orthorhombic RbBiCo₂O₅ (Cmc2₁) | r2SCAN+rVV10 | net spin moment 0.00 μB/atom
hexagonal Lu₂FeIr₃ (P6₃/mmc) | r²SCAN | net spin moment 0.00 μB/atom
orthorhombic TaNbNi₂B₂ (Pmc2₁) | PBE | net spin moment 0.00 μB/atom
Ba3Gd2Co2O10 (P321) | r²SCAN | net spin moment 0.00 μB/atom
tetragonal Rb₂MnBr₅ (P4/mmm) | r2SCAN+U+rVV10 (remark: the magnetic order is undecided) | net spin moment 0.50 μB/atom
FeHf(BO3)2 (R-3) | PBE | net spin moment 0.40 μB/atom
LuHBr2 (P63/mmc) | PBE | net spin moment 0.00 μB/atom
orthorhombic Rb₂PuCl₅ (Pnma) | r2SCAN+rVV10 (remark: the magnetic order is undecided) | net spin moment 0.62 μB/atom
cubic LaMgAg₂ (Fm3̄m) | PBE | net spin moment 0.00 μB/atom
monoclinic CaFe₂SnO₆ (C2/c) | r²SCAN | net spin moment 0.00 μB/atom
tetragonal SrMgSiSe₄ (I4̄) | PBE | net spin moment 0.00 μB/atom
Cs2FeO(SO4)F (P21/m) | r2SCAN+U | net spin moment 0.00 μB/atom
orthorhombic Ba₂Cu₃O₅ (Imm2) | r²SCAN | net spin moment 0.00 μB/atom
rhombohedral W₄OsC₃ (R3̄m) | r²SCAN | net spin moment 0.00 μB/atom
full-Heusler Ni₂ZrSn | r²SCAN | net spin moment 0.00 μB/atom
monoclinic FeVO₃(OH) (Cc) | HSE06 | net spin moment 0.00 μB/atom
tetragonal UGeTe (P4/nmm) | r²SCAN (remark: the magnetic order is undecided) | net spin moment 0.76 μB/atom
monoclinic NiCoMnSe₃ (Cc) | r²SCAN | net spin moment 0.00 μB/atom
trigonal SbTeCl (P3m1) | r2SCAN+D4 | net spin moment 0.00 μB/atom
monoclinic CsCoO₂ (C2/c) | r²SCAN | net spin moment 0.00 μB/atom
tetragonal PdTl₂ (I4/mcm) | r²SCAN | net spin moment 0.00 μB/atom
CsAuS (Pmma) | r2SCAN+rVV10 | net spin moment 0.00 μB/atom
orthorhombic FeICl (I2₁2₁2₁) | r2SCAN+U | net spin moment 0.00 μB/atom
Cs4Fe4O9 (P-3) | r2SCAN+rVV10 | net spin moment 0.00 μB/atom
hexagonal Ba₂CrTcO₆ (P6₃mc) | r2SCAN+U | net spin moment 0.10 μB/atom
rhombohedral RbVF₃ (R3̄m) | r2SCAN+rVV10 | net spin moment 0.00 μB/atom
rhombohedral Na₅Ti₃O₈ (R3̄m) | r2SCAN+rVV10 (remark: the magnetic order is undecided) | net spin moment 0.00 μB/atom
monoclinic Pb₂TiTcO₆ (Pm) | r²SCAN | net spin moment 0.00 μB/atom
hexagonal lithium rhenate(VII) (P6₃mc) | r²SCAN | net spin moment 0.00 μB/atom
orthorhombic K₂AgBi (Cmcm) | HSE06 | net spin moment 0.00 μB/atom
tetragonal Cs₂CrSnCl₆ (I4/mmm) | r2SCAN+rVV10 (remark: the magnetic order is undecided) | net spin moment 0.40 μB/atom
Ti2ZnB2 (P-6m2) | r²SCAN | net spin moment 0.00 μB/atom